1. Mo2CAl in P-6m2: SevenNet-l3i5 (machine-learned potential) heat of formation -0.13 eV atom⁻¹
2. RuAlN2 in No. 115: PBEsol (remark: doubtful) heat of formation -0.32 eV atom⁻¹